First-principles data

Compound & System & Functional & Remark & Result \\
\hline
reaction Zn(hfac)* → Zn* + hfac* on Rh(111) & hfac: hexafluoroacetylacetonate & harmonic transition-state theory on optB88-vdW//rev-vdW-DF2 & the same calculation in rev-vdW-DF2 missed its lab check on barriers & log10 k$_{fwd}$ (s⁻¹) at 200 °C 10.8; log10 k$_{fwd}$ (s⁻¹) at 300 °C 11.2; log10 k$_{fwd}$ (s⁻¹) at 400 °C 11.4; 300 °C reverse rate constant per site at unit coverages, log10(k/s⁻¹) 11.4 \\
CH$_{3}$CHNC(CH$_{3}$)NC(CH$_{2}$)CH$_{3}$ on Ni-terminated δ-Ni$_{2}$Si(100), axes b < a < c & - & detailed balance with unit sticking on r2SCAN+rVV10//rev-vdW-DF2 & the same calculation in rev-vdW-DF2 missed its lab check on binding energies & log10 k$_{des}$(200 °C) in s⁻¹ -15.8; log10 k$_{des}$(300 °C) in s⁻¹ -9.3; log10 k$_{des}$(400 °C) in s⁻¹ -4.9 \\
Pd(ads) on the MnP-type PdSi(011) surface (Si termination) & ideal cut, lowest-energy termination & DFT-PBEsol & the same calculation in r2SCAN missed its lab check on pure metals' adatoms; this ideal face wouldn't be stable in equilibrium & migration energy along [100] 0.84 eV; activation energy for diffusion along [100] (formation + migration), stoichiometric crystal at 300 °C 2.06 eV; activation energy for migration across [100] 0.77 eV; total activation energy of diffusion (E$_{form}$ + E$_{mig}$), direction perpendicular to [100], stoichiometric crystal at 300 °C 2.00 eV \\
a-Al$_{2}$O$_{3}$-coated a-SiO$_{2}$ & interstitial H (charge +1; 4.0 Å into the amorphous Al2O3 from the interface; nearest its centre are H at 0.0 Å, O at 1.0 Å and O at 2.2 Å) in a stack & PBEsol on HSE06 geometries & atoms' shifts narrowly missed their lab check; one small model of the interface & defect-induced O 1s BE shift in the initial-state approximation (one atom, 1.0 Å from the defect center) 2.96 eV; defect-induced O 1s BE shift in the initial-state approximation (one atom, 2.2 Å from the defect center) 0.67 eV; defect-induced O 1s BE shift in the initial-state approximation (one atom, 2.3 Å from the defect center) 0.83 eV; defect-induced chemical shift of the aluminum 2p binding energy (initial state, one atom, lower-valued of 2 environments at 2.3 Å from the defect centre) 1.22 eV; defect-induced Al 2p core-level binding energy shift (initial-state approximation, single atom at 2.3 Å from the defect centre, higher-valued of 2 groups there) 1.36 eV; defect-induced O 1s BE shift in the initial-state approximation (one atom, 2.7 Å from the defect center) 0.53 eV \\
Al(CH3)3Br adsorbed on Al/Sc-terminated Al3Sc(111) & - & rev-vdW-DF2 & an adsorbate has partly split & shortest Br-Sc distance (adsorbate Br, surface Sc) 2.77 Å; shortest Br-Al distance (adsorbate Br, surface Al) 2.78 Å; shortest C-Sc distance (adsorbate C, surface Sc) 2.79 Å; d(Al–Br) in the adsorbate 2.88 Å; largest Al-C bond length inside the adsorbate 2.01 Å \\
Ge DB (Si3≡Ge•) near the relaxed-Si$_{0.75}$Ge$_{0.25}$(001)/SiO$_{2}$ interface & 0.5 Å into the Si0.75Ge0.25 from interface 2, total charge 0, reaction: Ge• + H2 → Ge-H + H & r2SCAN + harmonic transition-state theory & one path at one site in one model; the released atom ends up bonded, not free; the reactants have a lower arrangement; only H's modes are counted, with one too many at the saddle; no tunnelling; the same calculation in HSE06 missed its lab check & k$_{f}$,H/k$_{f}$,D at 125 °C 2.3; k$_{f}$,H/k$_{f}$,D at 400 °C 1.6 \\
layered hexagonal (held flat) Al0.75Sc0.25N with Zn on 2.08% of the cation sites and Si on 2.08% of the cation sites & stress-free, one quasi-random Al34Sc12SiZnN48 cell & HSE06 on r2SCAN+rVV10 geometries & not checked against measurements & ΔE relative to wurtzite 120.7 meV per formula unit \\
F-transfer step from adsorbed SiH$_{2}$F$_{2}$ to the Ru(0001) surface, SiH$_{2}$F$_{2}$* → SiH$_{2}$F* + F* & - & optB88-vdW//rev-vdW-DF2 & the same calculation in rev-vdW-DF2 missed its lab check; the path may rise further; it probably has a faster way to split; only an estimate, as no saddle converged; a reactant or product has no intact minimum & transition-state energy referenced to the vapour-phase reactant -0.22 eV \\